{"formula": "O diffusion in bulk Cu", "xc": "RPBE", "remark": "the same calculation in r2SCAN missed its lab check", "activation energy for diffusion (including any defect formation energy) [eV]": 0.47}
{"formula": "near-interface N_O plus H in an a-HfO2/a-In3GaZn2O8 stack", "case": "6.4 angstroms inside the In3GaZn2O8 (amorphous) from interface 1", "xc": "r²SCAN", "remark": "one site in one model; includes a wider rearrangement of the stack; the passivant doesn't stay bonded at the defect; binding against interstitial H probably comes from the glass's unlike sites, not an attraction; not checked against measurements", "binding energy (positive if bound) relative to interstitial H 6.3 Å into the amorphous In3GaZn2O8, Fermi level at mid-gap of amorphous In3GaZn2O8 [eV]": 0.19}
{"formula": "a-Ta2O5", "case": "reaction Ta-O + NH3 → Ta-NH2 + H-O of one molecule with one Ta-O bond, one typical bond, r = 2.07 Å, θ(Ta–O–Ta) = 106°/106° to it, nearest neighbors of attacked Ta: 6 O, of leaving O: 3 Ta", "xc": "rev-vdW-DF2 on r²SCAN+rVV10 geometries", "remark": "the same calculation in r2SCAN+rVV10 missed its lab check on reaction energies; a learned potential made the glass; other bonds change too; the search is unsure in glasses with a metal; the attacked bond doesn't fully break", "ΔE_rxn (vs. free molecule + empty glass, negative = favourable) [eV]": 1.68}
{"formula": "intermediate in the aqueous oxidation of the Si-Si bond of SiH2(OH)-Si(GeH3)3 (a cluster model of SiGe) by peracetic acid", "case": "3 further explicit waters, etchant at 1 mol/L, multistep oxidation; at this point: adduct", "xc": "ωB97M-V/SMD//B3LYP-D4", "Wiberg bond index of the Si–Si bond to the leaving group": 0.89, "IAO-derived charge of the silicon center [e]": 0.92, "intrinsic atomic orbital (IAO) charge of the departing silicon [e]": -0.11}
{"formula": "wurtzite GaN with Sc on 8.33% of the cation sites", "case": "(0001) film at +1% biaxial strain, one quasi-random Ga44Sc4N48 cell", "xc": "GGA-PBEsol", "remark": "not checked against measurements", "piezoelectrically stiffened longitudinal sound velocity along the c axis [km s⁻¹]": 7.52}
{"formula": "a-SiO2 slab with 4.1 surface OH per nm²", "case": "reaction O-H* + MoCl5 → O-MoCl4* + HCl at a full inhibitor layer of ethanol (bound by EtOH + OH* → C2H5O* + H2O; 3.4 per nm²), 1.45 nm² periodic slab model", "xc": "rev-vdW-DF2//r²SCAN+rVV10", "remark": "not checked against measurements; one patch of a glass that a learned potential made; other bonds change too; the slab has a lower form", "reaction energy to the adsorbed products, relative to the separated reactants [eV]": 0.79, "net reaction energy with reactants and products at infinite separation [eV]": 0.17}
{"formula": "Ru(cymene)(chd) adsorbed on Ru(0001) precovered with 5.0 H per nm²", "case": "1.59 nm² cell, chd: 1,3-cyclohexadiene, cymene: p-cymene", "xc": "RPBE//rev-vdW-DF2", "remark": "the same calculation in rev-vdW-DF2 missed its lab check on clean surfaces; the search may have missed a lower arrangement of the layer", "surface binding energy of the adsorbate, E_b (negative if bound) [eV]": 1.18, "change in E_ads with respect to the pristine surface (positive = less strongly bound) [eV]": 0.14}
{"formula": "O2 on Ge(100)-(2×1) with each dimer atom capped by a single Cl", "case": "molecularly adsorbed at 0.78 per nm²", "xc": "HSE06-D3//r²SCAN+rVV10", "remark": "not checked against measurements; distant slab atoms move, so it may depend on the cell's size; at best metastable, as a reacted form is lower in r2SCAN+rVV10; a bond of the surface opens", "adsorption energy, negative when adsorption is favourable [eV]": -0.02}
{"formula": "thermal ALD of Mo on Mo(321) from MoF6, then H2", "case": "doses: 10 Pa for 2 s then 100 Pa for 10 s, with 5 s purges", "xc": "a mean-field microkinetic model on optB88-vdW//rev-vdW-DF2 (worse than guessing on published processes)", "remark": "this model missed its lab check; every site acts as a step edge in the model; no growth of Mo, with solid MoF3 favoured; that may be false, as this functional puts deposition too far uphill", "net Mo gain per ALD cycle at a substrate temperature of 100 °C [atoms/nm²]": 0.00, "net Mo gain per ALD cycle at a substrate temperature of 200 °C [atoms/nm²]": 0.00}
{"formula": "hydroxylated α-Al2O3(0001), with 15.3 bridging OH per nm²", "case": "band of the antisymmetric Si-C stretch of CH3 bonded to Si (mixed with the rock of CH3 bonded to Si; 2 modes per cell) at the reacting site after the step O-H* + SiMe3Cl → O-SiMe3* + HCl, 1.4 nm² cell", "xc": "HSE06-D3(BJ)", "remark": "not checked against measurements; the product may have lower forms", "IR intensity per cell with the field normal to the surface [km/mol]": 0.5}
{"formula": "anatase TiO2 with 1 Y for Ti and 1 interstitial Li in 8 formula units", "case": "lowest arrangement found, stress-free, space group Cm, the ideal anatase cell's axes a ≤ b", "xc": "DFT-LDA", "remark": "the same calculation in r2SCAN+rVV10 missed its lab check; functionals give different space groups; the cell is polar, so this may be a frozen ferroelectric's response", "a-axis soft-mode frequency [cm⁻¹]": 199, "soft-mode frequency (E ∥ b) [cm⁻¹]": 37, "polar soft-mode frequency ω_SM along c [cm⁻¹]": 279, "a-axis soft-mode contribution normalized to the a-axis ionic dielectric constant": 0.12, "fractional soft-mode contribution to ε_ion along b": 0.52, "soft-mode fraction of the ionic dielectric tensor component ε_ion,cc": 0.14}
{"formula": "a-InGaZnO (In:Ga:Zn = 2:1:1)", "case": "O atom (bonded to 1 In and 2 Ga; 3.19 Å from the defect) at interstitial H (charge -1; as H on metal; nearest metals Zn at 1.7 Å, Zn at 1.8 Å, In at 2.1 Å, In at 3.1 Å and In at 3.3 Å)", "xc": "r²SCAN", "remark": "such values missed their lab check; a learned potential made the glass; usually not the lowest form at this charge", "¹⁷O quadrupolar coupling constant C_Q [MHz]": 4.98, "quadrupolar asymmetry": 0.51}
{"formula": "the reaction SiH2CH3* → CH3* + SiH2* on Si-terminated CoSi2(111)", "xc": "harmonic transition-state theory on RPBE//rev-vdW-DF2", "decadic logarithm of the forward rate coefficient in s⁻¹ at 200 °C": 3.8, "decadic logarithm of the forward rate coefficient in s⁻¹ at 300 °C": 5.2, "decadic logarithm of the forward rate coefficient in s⁻¹ at 400 °C": 6.2, "log10 of the reverse rate constant in s⁻¹ at 300 °C, per site at unit coverages": 5.8}
{"formula": "an extra B atom in amorphous MoN", "case": "mean over cells, no tunneling", "xc": "RPBE + harmonic transition-state theory on rescaled r²SCAN geometries and vibrations", "remark": "not checked against measurements; the chain of hops may not join up in DFT; for H in metallic glasses such barriers are mostly above the measured ones; a learned potential made the glass; may be off by several orders of magnitude", "log₁₀ D (D in m²/s) at 25 °C": -48.5, "log₁₀ D (D in m²/s) at 100 °C": -40.1, "log₁₀ D (D in m²/s) at 400 °C": -25.2}
{"formula": "a free-standing (001) film of 6 cation layers cut from monoclinic (P21/c) HfO2", "case": "with 2 NH3 taken up on each face per 26 Å² cell", "xc": "r²SCAN+rVV10", "remark": "not checked against measurements", "surface stress along the 5.09 Å cell edge (tensile positive) [N/m]": -0.89, "surface stress f_⊥ (perpendicular to the 5.09 Å cell edge, positive for tension) [N/m]": -1.04, "absolute shear surface stress along the 5.09 Å lattice vector [N/m]": 0.23}
{"formula": "H-covered In0.5Ga0.5P(001)-2×2", "case": "band of the symmetric P-H stretch of PH2 bonded to P (one mode per cell) at the reacting site after the step PH3(g) + H* → PH2* + H2(g) (at a surface P atom; with one H on each dimer), slab model with a cell area of 1.3 nm²", "xc": "r²SCAN+rVV10", "remark": "not checked against measurements; the product may have lower forms", "IR intensity per cell with the field normal to the surface [km/mol]": 6.7}
{"formula": "the second transition state in the aqueous oxidation of the Si-Ge bond of SiH2(OH)-GeH3 (a cluster model of SiGe) by H2O2", "case": "3 further explicit waters, etchant at 1 mol/L, multistep oxidation; at this point: 2 H transfers", "xc": "B3LYP-D4/C-PCM", "Si–Ge_LG distance (LG: leaving group) [Å]": 2.433, "magnitude of the imaginary wavenumber [cm⁻¹]": 463}
{"formula": "substitutional Pt at the Ir site 2.3 Å below the Al/Ir-terminated IrAl(110) surface", "xc": "r²SCAN+rVV10 on rescaled rev-vdW-DF2 geometries", "remark": "the same calculation in rev-vdW-DF2 missed its lab check on pure metals", "substitution energy E_sub (Pt on the Ir site, elemental solid reference states) [eV]": -0.07, "E_seg (vs. equivalent site 4.4 Å deep, negative when this site is preferred) [eV]": -0.37}
{"formula": "C at the Σ5(001) twist GB in fcc Rh", "case": "solute coverage of 1.38 nm⁻²", "xc": "r²SCAN", "remark": "this method missed its lab check", "most negative segregation energy among the sites, from the most stable site in bulk Rh (negative = attractive) [eV]": -0.58}
{"formula": "amorphous Si3N4 functionalized with NH2 (4.3/nm²) and NH (4.3/nm²)", "case": "etch step (*N)2(*NH)SiF + HF(g) → (*N)2SiF2 + *NH2 (HF breaking the Si-N back bond (to *NH), with a neighbouring group of the surface as the proton's relay), central Si with r(Si–F) = 1.61 Å and r(Si–N) = 1.70, 1.78, 1.82 Å before reaction, scissile bond 1.70 Å, A_cell = 1.16 nm²", "xc": "HSE06-D3(BJ)//r²SCAN+rVV10", "remark": "one patch of a glass that a learned potential made; one site of one small amorphous model; the surface is metastable, as it has a lower form", "calculated band gap of the thin slab before the reaction step, including surface states [eV]": 4.58, "energy of the highest occupied state of the initial slab, referenced to vacuum [eV]": -5.38, "energy of the lowest unoccupied state of the initial slab, referenced to vacuum [eV]": -0.80}
{"formula": "the gas-phase reaction HF + cyclo[OSiH2OSiH2] → HOSiH2OSiH2F", "case": "second reactant: a molecular model of a siloxane ring of two Si; surface modeled: silica", "xc": "transition-state theory with Eckart tunneling on PW6B95-D3(BJ)//ωB97X-D3(BJ)", "remark": "not checked against measurements", "log₁₀ of the rate coefficient in cm³ molecule⁻¹ s⁻¹ at 100 °C in the high-pressure limit": -16.3, "log₁₀ of the rate coefficient in cm³ molecule⁻¹ s⁻¹ at 200 °C in the high-pressure limit": -15.6, "log₁₀ of the rate coefficient in cm³ molecule⁻¹ s⁻¹ at 300 °C in the high-pressure limit": -15.0, "log₁₀ of the rate coefficient in cm³ molecule⁻¹ s⁻¹ at 400 °C in the high-pressure limit": -14.6}
{"formula": "gaseous IrOBr⁺", "case": "doublet, cation of: bromooxoiridium", "xc": "B2GP-PLYP-D3(BJ)//ωB97X-D3(BJ)", "remark": "spin-contaminated", "quartet-state electronic energy with respect to the doublet state [eV]": 0.38}
{"formula": "monoclinic zirconium dioxide", "sg": "P2_1/c, #14", "case": "nearest-neighbor V_O–Ge_Zr pair, charge +2, on the O site with 3 Zr at 2.05 to 2.16 Å, atom: Zr with 6 O at 2.03 to 2.24 Å, 2.2 Å from the defect", "xc": "r²SCAN ΔSCF", "remark": "such values missed their lab check, which had only other elements", "Zr 3d core-level shift relative to the perfect crystal [eV]": 0.59, "initial-state contribution to the Zr 3d core-level shift relative to the perfect crystal [eV]": 0.59, "final-state contribution to the Zr 3d core-level shift relative to the perfect crystal [eV]": 0.00}
{"formula": "gaseous InFI", "case": "name: fluoroiodoindium", "xc": "r²SCAN-D4//ωB97X-D3(BJ)", "remark": "not checked against measurements", "VIE [eV]": 8.88, "IP_ad [eV]": 8.14, "adiabatic electron affinity (AEA) [eV]": 3.12}